At the r2SCAN+U level, Ni4Ag3YO12 (space group Im-3) shows a dip position in the reflection spectrum of 660 nm and a reflectance at the dip minimum of 28 %. According to HSE, Ti3BrCl7 (space group P1) has a maximum absolute site-projected moment within Ti spheres of 1.30 Bohr magnetons. At the r²SCAN level, Y2RuAl (space group P4/mmm) shows a L* value of 76, a color coordinate a* of 3, a colour coordinate b* of 0.00 and a chroma in the CIE L*a*b* colour space of 3. According to r²SCAN, Au2CuMn (space group I4/mmm) has an average Bader charge of Mn of 1.03 e, an average Bader charge of Cu of 0.25 e and an average Bader charge of Au of -0.64 e. At the r²SCAN level, Rb3Gd(BO3)2 (space group P-3m1) shows a NV (300 K) of 2.1e+20 per cm³, a splitting between the top valence band and the next same-spin band of 0.13 eV and an energy offset to the valence-band maximum of the other spin channel of 0.00 eV. At the r²SCAN level, Ir5RuFe4 (space group P4/mmm) shows an avg. Bader vol. (Fe) of 9.4 Å3, an avg. Bader vol. (Ru) of 12.9 Å3 and an avg. Bader vol. (Ir) of 16.6 Å3. At the r²SCAN level, δ-Er2S3 (space group P21/m) shows a formation enthalpy of -2.40 eV atom⁻¹. At the r2SCAN+rVV10 level, C20H18F4N2NiO6 (space group P-1) shows a NV (300 K) of 6.3e+20 per cm³, a splitting between the top valence band and the next same-spin band of 0.15 eV and an energy offset to the valence-band maximum of the other spin channel of 0.25 eV. According to r²SCAN, SnAg3Mg3 (space group P6_3/m) has a formation enthalpy of -0.13 eV atom⁻¹. According to r²SCAN, ZrTi2Ni2Pd2As4 (space group Pm) has an avg. Bader vol. (Zr) of 13.4 Å3, an avg. Bader vol. (Ti) of 10.6 Å3, an avg. Bader vol. (Ni) of 12.9 Å3, an avg. Bader vol. (Pd) of 17.8 Å3 and an avg. Bader vol. (As) of 20.5 Å3. According to r2SCAN+rVV10, RbLuZnTe2S (space group Cmcm) has a tellurium electric field gradient (Vzz) of 20.4 ×10²¹ V/m², a ηQ(Te) of 0.18, a sulfur electric field gradient (Vzz) of 6.45 ×10²¹ V/m², a ηQ(S) of 0.11, a S NQCC (absolute value) of 10.8 MHz and a highest ν_NQR(S) of 5.42 MHz. At the r²SCAN level, PuBaK2O6 (space group P2_1/c) shows an E_hull of 99 meV atom⁻¹, a cohesive energy Ec of 4.69 eV atom⁻¹, a theoretical density of 5.20 g/cm^3 and a formation energy per atom including spin-orbit coupling of -2.373 eV atom⁻¹. According to r2SCAN+U, MnHf4P6O24 (space group R-3) has a hole effective mass in the ab plane of 4.5 m₀ and a c-axis hole effective mass of 4.2 m₀. At the r²SCAN level, TlLaC2O6 (space group C2/c) shows an E_hull of 3 meV atom⁻¹, a cohesive energy Ec of 5.91 eV atom⁻¹, a theoretical density of 5.15 g/cm^3 and a formation energy per atom including spin-orbit coupling of -2.063 eV atom⁻¹. According to r²SCAN, Ag8Mg3Sr3 (space group Immm) has a per-atom electron population of the occupied Ag(4d) states of 9.9 and a normalized first moment of the occupied Ag 4d projected density of states about EF of -5.00 eV. At the r2SCAN+rVV10 level, RbGeNbS5 (space group P-1) shows a conduction-band density-of-states effective mass of 1.5 m₀, a NC (300 K) of 4.4e+19 per cm³, a gap to the next-higher conduction band of 0.74 eV, a hole mass of 2.1 m₀, a valence-band density-of-states effective mass of 6.1 m₀ and a NV (300 K) of 3.8e+20 per cm³. At the r²SCAN level, AlTi4N2 (space group Cmcm) shows a formation enthalpy of -1.29 eV atom⁻¹. According to r²SCAN, Mo2AlLiO8 (space group P-1) has an energy offset between the first and second valence bands of 0.00 eV. According to r2SCAN+rVV10 shifted to the HSE06 gap, Li2In2Te3Se (space group C2) has a calculated energy difference ΔE (absorption onset minus band gap) of 0.10 eV, a direct-transition absorption onset at α = 10 × 10⁴ cm⁻¹ of 2.89 eV, a direct absorption coefficient at 589 nm of 0.00 per μm and a theoretical maximum power conversion efficiency of a 0.5 μm thick solar cell from direct absorption of 15.0 %. At the r2SCAN+rVV10 level, C16H14CaO8 (space group C2/c) shows an E_hull of 184 meV atom⁻¹, a cohesive energy Ec of 5.22 eV atom⁻¹ and a theoretical density of 1.58 g/cm^3. At the r²SCAN level, SrCdInGa2 (space group I-4m2) shows a N(EF) of 0.23 per eV per atom. According to r²SCAN, Zn2RhNi (space group P4/mmm) has a formation enthalpy of -0.37 eV atom⁻¹. At the r²SCAN level, Ga2Ag7 (space group P-31m) shows a bare conduction-electron plasma energy Ep of 7.42 eV, a minimum Drude plasma frequency over polarization directions of 7.19 eV, an energy of the lowest-lying plasmon of 8.49 eV, a negative of the ratio of the real to the imaginary part of the permittivity at 633 nm of 1.8, a percentage of solar radiation absorbed by an opaque slab of 19 % and a T_lum (film thickness 10 nm) of 30 %. At the r²SCAN level, HfZrPd3 (space group C2/m) shows a Zr NQCC (absolute value) of 17.3 MHz and a highest ν_NQR(Zr) of 5.03 MHz.